Simulation summary

hafnium aluminum silicide (Hf4AlSi) (space group P4/mcc, #124)
functional: r2SCAN
mass per unit volume: 10.99 g/cm^3
formation energy with respect to competing phases: 20 meV per atom
E_coh: 6.17 eV per atom
total density of states (TDOS) at E_F: 0.63 per eV per atom

Sc31AsO64 (space group Cm, #8)
functional: r2SCAN
mass per unit volume: 4.07 g/cm^3
formation energy with respect to competing phases: 114 meV per atom
E_coh: 6.28 eV per atom

strontium chromium nitride (Sr3CrN4) (space group Pbca, #61)
functional: r2SCAN
mass per unit volume: 4.51 g/cm^3
formation energy with respect to competing phases: -39 meV per atom
E_coh: 4.59 eV per atom

barium niobium oxide (Ba4Nb4O11) (space group P4/mmm, #123)
functional: r2SCAN
mass per unit volume: 6.61 g/cm^3
formation energy with respect to competing phases: 83 meV per atom
E_coh: 6.36 eV per atom
total density of states (TDOS) at E_F: 0.22 per eV per atom

titanium(IV) sulfide (space group R-3m, #166)
functional: rev-vdW-DF2
mass per unit volume: 3.00 g/cm^3
formation energy with respect to competing phases: 28 meV per atom
total density of states (TDOS) at E_F: 0.10 per eV per atom
observed: TiS2 (hexagonal, P-3m1): density = 3.22 g/cm³

orthorhombic silicon diselenide
functional: rev-vdW-DF2
mass per unit volume: 3.71 g/cm^3
formation energy with respect to competing phases: 18 meV per atom
observed: density = 3.65 g/cm³

Ni6Si2B (space group P-62m, #189)
functional: r2SCAN
mass per unit volume: 7.73 g/cm^3
formation energy with respect to competing phases: -16 meV per atom
E_coh: 5.29 eV per atom
total density of states (TDOS) at E_F: 0.41 per eV per atom

FeSi-type ZrSb
functional: r2SCAN
mass per unit volume: 7.75 g/cm^3
formation energy with respect to competing phases: 9 meV per atom
E_coh: 4.92 eV per atom
total density of states (TDOS) at E_F: 0.44 per eV per atom